Q: What does r2SCAN+rVV10 give for layer-ordered wurtzite AlN with La on 25% of cation sites, all in every second (0001) cation layer (variable-cell relaxation to zero stress, Al₃₆La₁₂N₄₈ supercell) (remark: this method missed its lab check)?
A: The in-plane optical dielectric constant (perpendicular to c) is 5.85 and the high-frequency relative permittivity ε_∞ along c is 5.43.

Task: estimate the r2SCAN-D4//ωB97X-D3(BJ) result for the gas-phase dissociative ionization e⁻ + SiMe3Et → SiMe3 + C2H5⁺ + 2 e⁻ (remark: not checked against measurements).
Answer: thermodynamic energy threshold E_thr at 0 K 11.69 eV

Task: estimate the HSE06 on r2SCAN geometries result for an H atom (nearest O at 0.988 and 2.83 Å; its O has Ga at 1.93 Å (which has 4 O), Ga at 1.94 Å (4 O)) at an O vacancy holding two H (charge +1; as one H on metal and a hydroxyl; the missing O was bonded to 3 Ga; nearest metals Ga at 1.9 Å, Ga at 1.9 Å, Ga at 2.5 Å, Ga at 3.3 Å and Ga at 3.5 Å) in non-crystalline Ga₂O₃ (remark: not checked against measurements; a learned potential made the glass; this form is never the stable one in HSE06).
Answer: isotropic ¹H HFCC -6.3 MHz, smallest-magnitude eigenvalue of the ¹H hyperfine matrix -18.4 MHz, intermediate-magnitude principal value of the ¹H hyperfine tensor 22.1 MHz and ¹H hyperfine coupling tensor principal component (largest in magnitude) -22.6 MHz

Task: estimate the HSE06 on r2SCAN geometries result for an O atom (bonded to 2 Ga and 1 Zn at 1.82 to 1.94 Å) in amorphous ternary oxide containing gallium and zinc in a mole ratio of 1 to 2 (pristine, quenched model 1) (remark: such values missed their lab check; a learned potential made the glass; the sign means little, as η is near 1).
Answer: oxygen-17 quadrupolar coupling C_Q 4.90 MHz

Q: What does LAK give for orthorhombic titanium diarsenide (space group No. 58) (after r2SCAN structural relaxation, unit cell with c < a < b)?
A: The ballistic conductance per unit area across the (001) plane is 0.120 ×10¹⁵ S/m², the ballistic conductance per unit area across the (100) plane is 0.0796 ×10¹⁵ S/m², the ballistic conductance per unit area across the (010) plane is 0.153 ×10¹⁵ S/m², the ballistic conductance per unit area across the (110) plane is 0.108 ×10¹⁵ S/m², the ballistic conductance per unit area across the (101) plane is 0.119 ×10¹⁵ S/m² and the ballistic conductance per unit area across the (011) plane is 0.124 ×10¹⁵ S/m².

Task: estimate the CCSD(T)//PBE0-D3(BJ) result for the gas-phase reaction Ta(iBu)Cl4 → TaHCl4 + Me2C=CH2 (remark: not checked against measurements; the saddle lies below the separated products).
Answer: H_TS − H_reactants at 298 K, single step 82.9 kJ/mol

Task: estimate the rev-vdW-DF2//r2SCAN+rVV10 result for the etch step (*O)SiF3 + HF(g) + HF(g) → *OH + HF(g) + SiF4(g) (HF breaking the last Si-O back bond, with a second HF as the proton's relay; once the site has reacted with 1 HF) on amorphous SiO₂ surface with 4.1 fluorine atoms per square nanometer (at the Si atom initially coordinated to three F at 1.56, 1.57 and 1.57 Å and one O at 1.61 Å, breaking the 1.61 Å bond, 1.45 nm² supercell) (remark: r2SCAN+rVV10 missed its lab check on barriers; one patch of a glass that a learned potential made; one site of one small amorphous model; the surface is metastable, as it has a lower form).
Answer: activation energy from the adsorbed state 0.67 eV, ΔE‡ measured from the separated reactants 0.04 eV, backward barrier from the surface-bound products 0.88 eV and overall energy barrier (largest increase from any state to a subsequent one, including desorption) 0.67 eV

Q: What does DD-PBE0 give for interstitial chlorine in amorphous InGaZnO₄ (at a site where it rests at charge -1 as a chloride ion, with Cl bonded to In at 2.58 Å, Fermi level at the conduction band minimum, against ½Cl2) (remark: a learned potential made the glass; not checked against measurements; one site in one model)?
A: The energy required to form the defect in charge state -1 is -1.72 eV.